Calculated properties

BaPb2S3 [Immm] by PET-OMat-S (machine-learned potential) => wavenumber of the lowest-lying optical phonon at the Brillouin zone centre (negative if imaginary) -59.98 cm-1
trigonal TiMoSi$_{2}$C$_{4}$ [P3m1, no. 156], at 16 gigapascals by DFT (PBEsol) => wavenumber of the lowest-lying optical phonon at the Brillouin zone centre (negative if imaginary) 58.33 cm-1
orthorhombic InGa$_{2}$AlAs$_{4}$ [Amm2, no. 38] by DFT (PBEsol) => wavenumber of the lowest-lying optical phonon at the Brillouin zone centre (negative if imaginary) 43.99 cm-1
monoclinic Pb$_{3}$CdSn$_{2}$S$_{6}$ [C2/m, no. 12] by DFT (PBEsol) => length of lattice vector a 17.80 angstrom, cell length b 4.100 angstrom, cell parameter along the c axis 8.195 angstrom, crystal density 6.649 g/cm³, mean nearest-neighbor separation 2.762 angstrom, β angle of the conventional unit cell 103.6 deg